First-principles data

Q: What does PBE0 give for N<sub>i</sub>-Ti<sub>Hf</sub> in monoclinic hafnium oxide (P2<sub>1</sub>/c, no. 14) (remark: Ti_Hf–N_i can rearrange into a lower defect)?
A: The (3+/2+) level relative to the valence band maximum is 1.88 eV, the (2+/+) level relative to the valence band maximum is 2.28 eV and the (+/−) level relative to the valence band maximum is 3.05 eV.

Q: What does r2SCAN+rVV10 give for the (001) surface plane of monoclinic ZrMo<sub>2</sub>O<sub>8</sub> (zirconium molybdate) (C2/m, no. 12) (terminated by O over Mo, from the bulk band edges)?
A: The electron affinity χ is 5.74 eV.

Task: estimate the r2SCAN with HSE06 band edges result for the point defect Dy<sub>Bi</sub> in orthorhombic Ba2 Bi2 O7 (Imma, no. 74) (Wyckoff position 4d (0.25, 0.25, 0.75), chemical potentials set by the host's decomposition products).
Answer: formation energy at the VBM for charge state +1 1.77 eV, formation energy at the VBM for charge state -1 4.79 eV and formation energy at the VBM for charge state -2 5.01 eV

Q: What does DFT-HSE06 give for Pb on Zn's site in ZnInGaO4 (R3m) (remark: further charges may be stable)?
A: The (2+/+) level relative to the valence band maximum is 1.99 eV, the (2+/+) level's depth below the conduction band minimum is 1.04 eV, the (+/0) level relative to the valence band maximum is 2.21 eV and the (+/0) level's depth below the conduction band minimum is 0.82 eV.

Task: estimate the r2SCAN with HSE06 band edges result for the point defect Li<sub>Ca</sub> in scheelite-type calcium selenate.
Answer: luminescence band width at room temperature for capture of an electron by the defect with charge 0 0.76 eV

Task: estimate the DFT-HSE06 result for the (11-20) rhombohedral ordered Mg<sub>0.5</sub>Cd<sub>0.5</sub>Te<sub>0.5</sub>Se<sub>0.5</sub> surface (R3m, no. 160) (terminated by MgCdTeSe over MgCdTeSe, from the bulk band edges).
Answer: electron affinity χ 3.84 eV

Task: estimate the r2SCAN+rVV10 result for the (010) surface of Rb2PuCl5 (Pnma) (ending in Rb over Cl).
Answer: energy of occupied surface states above the valence band maximum 0.36 eV and tensile surface stress τ averaged over in-plane directions 0.2 N/m

Q: What does DFT-HSE06 give for the point defect K<sub>Zr</sub> in monoclinic Cs1 K1 S3 Zr1 (C2/c, no. 15)?
A: The (3+/+) level relative to the valence band maximum is 0.93 eV, the (3+/+) level's depth below the conduction band minimum is 2.07 eV, the (+/−) level relative to the valence band maximum is 1.40 eV and the (+/−) level's depth below the conduction band minimum is 1.60 eV.

Task: estimate the DFT-r2SCAN result for the (001) tetragonal Ge1 S1 U1 surface (P4/nmm, no. 129) (terminated by S over U).
Answer: surface formation energy 0.55 J m⁻²

Task: estimate the r2SCAN with HSE06 band edges result for the point defect Sr<sub>Ba</sub> in triclinic Ba3 O9 Sb2 Sr1 (P-1, no. 2) (2i site at (0.01, 1.0, 0.25), under the growth conditions most favorable for the defect).
Answer: defect formation enthalpy with the Fermi energy at midgap 0.04 eV

Task: estimate the DFT-HSE06 result for a random alloy of In<sub>0.111</sub>Ga<sub>0.889</sub>Sb (F-43m, no. 216).
Answer: calculated bandgap energy 0.77 eV

Q: What does DFT-r2SCAN give for the (10-11) hexagonal Hg3 Ho1 surface (P6<sub>3</sub>/mmc, no. 194) (terminated by 2 Hg over HoHg)?
A: The workfunction is 4.07 eV.

Q: What does RPA+ on r2SCAN's orbitals give for Ti migration by the vacancy mechanism in TiO2 (anatase, charge -4) (remark: not checked against measurements)?
A: The migration energy for a nearest-neighbour jump of 3.05 Å is 1.83 eV.

Q: What does DFT-HSE06 give for Ga<sub>Ge</sub>-Al<sub>Ge</sub> in rutile germanium dioxide (remark: shallow levels aren't counted)?
A: The minimum stable defect charge q is -2 e.

Task: estimate the DFT-r2SCAN result for a dilute Si solute in TaMoN (P4/nmm) (remark: it replaces Mo; with a chemical potential of 0.0 eV for the replaced atom).
Answer: impurity solution energy relative to its pure element 0.99 eV

Task: estimate the r2SCAN+rVV10 result for the (110) monoclinic Ca1 F8 Sb2 surface (C2/m, no. 12) (terminated by F over F and Sb).
Answer: surface formation energy 0.38 J m⁻²